First-principles data

When the (101) surface of HfTiPd2Cu2In2 (P-4m2) (ending in half a plane of Cu over HfTi and, on the other side, ending in half a plane of Cu over 2 In) is calculated with r2SCAN, the average surface energy is 1.68 J/m^2 and the average isotropic surface stress (positive = tensile) is 1.8 N/m.

We ran r2SCAN+rVV10 on the (0001) facet of SnCuLa₃Se₇ (P6₃) (Se-terminated, with 3 La and 3 Se beneath and, on the other side, Sn-terminated, with 3 Se and CuSe₃ beneath) and found that its average surface energy is 0.73 J/m^2 and its average isotropic surface stress (positive = tensile) is 1.0 N/m.

We ran r2SCAN on the (110) facet of Y₄Ge₃ (I4̄3d) (terminated by half a layer of Ge, with YGe beneath) and found that its average surface energy is 1.43 J/m^2 and its average isotropic surface stress (positive = tensile) is 0.1 N/m.

We ran r2SCAN on the (001) facet of PtLaGe (I4₁md) (La-terminated, with Ge beneath and, on the other side, Pt-terminated, with Ge beneath) and found that its average surface energy is 1.41 J/m^2 and its average isotropic surface stress (positive = tensile) is -0.3 N/m.